Computed values

| Compound | Space group | System | Theory | Remark | Substitutional energy [eV] |
|---|---|---|---|---|---|
| CoSi2 | R-3m | Pd substituting for Co, under -1% of biaxial strain in the (111) plane, 1 in 8 | DFT (LDA) | doubtful: it includes the strain energy of another functional's geometry | 0.92 |
| Bi2TeI | R-3m, No. 166 | phosphorus on the tellurium site, 1/8 substitution | SevenNet-0 (machine-learned potential) | doubtful: it includes the strain energy of another functional's geometry | 1.22 |
| ZrMoS4 | P-6m2, No. 187 | arsenic on the sulfur site (next to 3 Zr), 1/16 substitution | vdW-DF-C09 | doubtful: it includes the strain energy of another functional's geometry | 2.66 |
| Hf2Au | I4/mmm | Zr substituting for Hf, under -0.75% of biaxial strain in the (001) plane, 1 in 18 | DFT-PBE | doubtful: it includes the strain energy of another functional's geometry | 0.05 |
| CoNiCu2Al6 | P3m1, No. 156 | gold on the copper site (next to 8 Al and 3 Co), 1/6 substitution | r2SCAN+SOC | doubtful: it includes the strain energy of another functional's geometry | -0.29 |
| TaWN2 | Pmm2 | As substituting for N (next to 6 Ta), 1 in 12 | DFT-PBE | - | 4.61 |
| SnGeSe4 | P2/m, No. 10 | arsenic on the selenium site (next to 2 Ge and 1 Sn), 1/16 substitution | DFT (r2SCAN) | doubtful: it includes the strain energy of another functional's geometry | 1.37 |
| Se | P3121, No. 152 | antimony on a lattice site, 1/27 substitution | PET-OMAD-S+D3(BJ) (machine-learned potential) | - | 0.02 |
| InGaAl2N4 | P-42m, No. 111 | zinc on the aluminum site, 1/8 substitution | DFT (r2SCAN) | - | 4.42 |
| Zn3CdSe4 | P-43m, No. 215 | copper on the cadmium site, 1/4 substitution | DFT-PBE | - | 1.29 |
| Ru4GeSi3 | R3, No. 146 | bismuth on the silicon site, 1/12 substitution | DFT-PBE | doubtful: it includes the strain energy of another functional's geometry | 3.50 |
| 2H-MoSe2 | - | antimony on the molybdenum site, 1/8 substitution | DFT (LDA) | doubtful: it includes the strain energy of another functional's geometry | 4.81 |
| W3MoSe4Te4 | Pm, No. 6 | arsenic on the tellurium site (site 3 of 4), 1/8 substitution | PET-OMAD-S (machine-learned potential) | doubtful: it includes the strain energy of another functional's geometry | 0.66 |
| AlGa3Sb4 | P-43m, No. 215 | cadmium on the gallium site, 1/12 substitution | DFT (r2SCAN) | doubtful | 0.61 |
| HfZrCN | R3m | P substituting for C, 1 in 7 | DFT-PBE | - | 1.18 |
| GaP | P3m1 | O substituting for P, 1 in 18 | DFT (LDA) | doubtful: it includes the strain energy of another functional's geometry | -1.11 |
| Si4Ge3C | P-43m, No. 215 | phosphorus on the germanium site, 1/12 substitution | DFT (LDA) | doubtful: it includes the strain energy of another functional's geometry | -0.39 |
| HfTiS4 | Pc, No. 7 | phosphorus on the sulfur site (site 4 of 4), 1/16 substitution | DFT-PBEsol | doubtful: it includes the strain energy of another functional's geometry | 1.93 |
| K2NbBiO6 | Fm-3m, No. 225 | molybdenum on the niobium site, 1/4 substitution | WC | doubtful: it includes the strain energy of another functional's geometry | 1.57 |
| ThWB4 | Cmmm, No. 65 | manganese on the tungsten site, 1/4 substitution | DFT-PBEsol | - | 0.18 |
| FeNiAs4 | R-3m | Si substituting for As (4-fold site), 1 in 16 | MS2 | doubtful: it includes the strain energy of another functional's geometry | 0.10 |
| TaNbMo4P6 | Cm | S substituting for P (site 2 of 3), 1 in 12 | DFT-PBEsol | - | 0.27 |
| alpha-CdSO4 | - | antimony on the cadmium site, 1/4 substitution | PET-OMat-S (machine-learned potential) | - | 2.01 |
| AgLiTcCl6 | R3, No. 146 | zinc on the lithium site, 1/4 substitution | DFT (r2SCAN) | doubtful: it includes the strain energy of another functional's geometry | 1.14 |
| PtCoO2 | R-3m | Ga substituting for Co, 1 in 7 | DFT (r2SCAN) | doubtful: it includes the strain energy of another functional's geometry | -1.24 |
| Cd4Se3Te | P3m1, No. 156 | aluminum on the cadmium site (site 2 of 4), 1/16 substitution | PET-OMat-S (machine-learned potential) | - | -0.06 |
| HfSiO4 | F-43m, No. 216 | bismuth on the hafnium site, 1/4 substitution | SevenNet-0 (machine-learned potential) | - | 8.19 |
| Pb2ZrTiO6 | Pmm2 | N substituting for O (next to 2 Ti), 1 in 24 | DFT-PBEsol | - | 4.89 |
| Hf2SnSiO8 | I-4m2, No. 119 | tantalum on the hafnium site (4-fold site), 1/4 substitution | DFT-PBE | doubtful: it includes the strain energy of another functional's geometry | 3.57 |
| spinel MgGa2O4 | Fd-3m, No. 227 | indium on the magnesium site, 1/4 substitution | DFT (LDA) | - | 4.47 |
| FeB-type TiSi | Pnma | In substituting for Si, 1 in 16 | PET-OMAD-S (machine-learned potential) | - | 2.31 |
| Mg3Zn5O8 | P3m1, No. 156 | lanthanum on the magnesium site (site 1 of 3), 1/9 substitution | PET-OMAD-S (machine-learned potential) | - | 1.29 |